{"compound": "β-phase Si3N4 (0001) surface with areal densities of 6.0 NH2/nm² and 6.0 NH/nm²", "system": "band of the Si-N stretch of NH2 bonded to Ru and Si (mixed with the motion of the slab's own bonds; one mode per cell) at the reacting site after the step Ru(dmbd)(CO)3 → Ru(dmbd)(CO)2* + CO (dmbd = 2,3-dimethylbutadiene), in-plane cell area of 1.5 nm²", "method": "PBEsol", "remark": "such values missed their lab check in r2SCAN+rVV10; the product may have lower forms", "band position (harmonic approximation) [cm⁻¹]": 742}
{"compound": "α-cristobalite SiO2(101) slab bearing 4.9 single silanols (≡Si-OH) per square nanometer of surface", "system": "band of the bend of OH bonded to Si (mixed with the motion of the slab's own bonds; Si-O stretch of OH bonded to Si; the lower in wavenumber of 2 such; 2 modes per cell) at the reacting site after the step O-HfCl3* + HCOOH → O-HfCl2(O2CH)* + HCl (earlier: HfCl4 binds at O-H and loses Cl as HCl), in-plane cell area of 1.6 nm²", "method": "r2SCAN+rVV10", "remark": "such values missed their lab check in r2SCAN+rVV10; the product may have lower forms; less sure, as it couples to atoms that were held", "ω_harm (intensity-weighted mean) [cm⁻¹]": 868}
{"compound": "bare Si(100), with buckled dimers (p(2×2))", "system": "band of the N-C stretch of CH2 bonded to C and N (mixed with the C-C stretch of CH3 bonded to C; the lower in wavenumber of 2 such; 2 modes per cell) at the reacting site after the step Hf(NEtMe)4 → Hf(NEtMe)3* + NEtMe*, 1.2 nm² cell", "method": "r2SCAN+rVV10", "remark": "the product may have lower forms", "ω_harm (intensity-weighted mean) [cm⁻¹]": 856, "harmonic wavenumber ν̃ of the deuterated analogue (D instead of H) [cm⁻¹]": 728}
{"compound": "polar orthorhombic HfO2", "space_group": "Pca21, orthorhombic", "system": "substitutional Sc on the Hf site adjacent to substitutional N on the O site, charge +2, at a 3-fold site of O, C1 symmetry, local vibrational mode: the only one", "method": "r2SCAN", "remark": "its lab check passed, but had no case like this", "harmonic wavenumber ν̃ [cm⁻¹]": 932, "harmonic LVM frequency (defect nitrogen as ¹⁵N instead of ¹⁴N) [cm⁻¹]": 912}
{"compound": "HfZrO4", "space_group": "Pc, monoclinic", "system": "H interstitial adjacent to substitutional La on the Zr site, polar orthorhombic phase, Hf and Zr in alternate (001) planes, charge 0, C1 symmetry, local vibrational mode: the 2nd highest of 2, a bend or wag of H across its bond to O", "method": "PBEsol at r2SCAN's lattice", "harmonic wavenumber ν̃ [cm⁻¹]": 907}